Computed values

crystal, symmetry, case, functional, remark, result, experiment
triclinic TeClF5, P-1, -, r²SCAN+D4, -, calculated least direct gap 3.81 eV, -
trigonal Tl4TbTe5, P3m1, -, r²SCAN+rVV10, -, volume 35 Å³/atom, -
hexagonal U3Rh2PtZn3, P-62m, element: H, r2SCAN meta-GGA, -, mean binding energy of the H that fills it 0.08 eV, -
hexagonal Ta4V5Cr3, P-6m2, -, r2SCAN meta-GGA, -, net moment 0.0 μB/atom, -
orthorhombic CaSiO2(OH)2, Fdd2, -, r²SCAN+rVV10, -, volume 10 Å³/atom, -
ellisite (Tl3AsS3), R3m, -, r²SCANh, -, net moment 0.0 μB/atom, -
orthorhombic MnVO4, Imma, -, r2SCAN meta-GGA, -, largest atomic moment 3.14 μB; magnetisation 0.00 T; lead of parallel spins over the best other order -62 meV per magnetic atom, -
tetragonal KPF6, P4/nmm, -, r²SCAN+rVV10, -, density 2.69 g/cm³; cohesive energy 4.25 eV/atom, KPF6 (phase not stated): density 2.55 g/cm³ (298 K)
monoclinic BiGeTaO6, C2, -, r²SCAN+rVV10, -, density 8.83 g/cm³; energy above competing phases 51 meV/atom; cohesive energy 5.79 eV/atom, -
orthorhombic ScVIr5B3, Cmmm, -, DFT (PBE), -, largest atomic moment 1.39 μB; magnetisation 0.00 T; size of the spin polarisation at Fermi level 0.0 %; lead of parallel spins over the best other order -36 meV per magnetic atom, -
rock-salt MgS, Fm-3m, -, r2SCAN meta-GGA, -, electronic permittivity by r2SCAN 4.90, electronic permittivity 5.11 (rock-salt)
monoclinic Na2Nb3B12, C2/m, -, DFT (PBE), -, shear modulus 126 GPa; Young's modulus 298 GPa, -
tetragonal NaIrSi3, I4mm, -, r2SCAN meta-GGA, -, density 5.98 g/cm³; cohesive energy 4.72 eV/atom; states at Fermi level 0.331 per eV per atom, -
trigonal TlBe2F5, P31m, -, r²SCAN+rVV10, -, calculated least direct gap 5.69 eV, -
monoclinic Na4Bi2HgO8, P2, -, r2SCAN meta-GGA, -, volume 14 Å³/atom, -
RbTbS2, R-3m, -, HSE06 hybrid DFT, 4f levels left out, calculated band gap 3.1 eV, -
Mn5CoGa2, P-4m2, -, r2SCAN meta-GGA, -, density 7.20 g/cm³; cohesive energy 3.50 eV/atom; states at Fermi level 0.46 per eV per atom, -
rhombohedral Li4Fe3AlO8, R-3m, -, r²SCAN+U, -, energy of formation -2.2 eV/atom, -
rhombohedral ScHBr, R-3m, -, r²SCAN+rVV10, -, volume 17 Å³/atom, -
tetragonal BaH2, P4_2/mnm, -, r2SCAN meta-GGA, -, energy of formation -0.5 eV/atom, "BaH2 (Pnma): formation enthalpy -40.9 kcal/mol, or -0.591 eV/atom (298 K)"
hexagonal LaI, P-6m2, -, r²SCAN+rVV10, -, net moment 0.0 μB/atom, -
tetragonal PbCoCl4, I-42d, -, r²SCAN+U+rVV10, -, net moment 0.0 μB/atom, -
triclinic BiNiReO6, P-1, -, "a learned potential, on a structure that the potential relaxed and DFT didn't", -, "volume by a learned potential, on a structure that it relaxed and DFT didn't 14.92 Å³ per atom; formation energy by a learned potential, on a structure that it relaxed and DFT didn't -1.387 eV per atom; energy above rivals by a learned potential, on a structure that it relaxed and DFT didn't 55 meV per atom", -
Rb4Sn9, I4mm, -, HSE06 hybrid DFT, -, calculated least direct gap 1.80 eV, -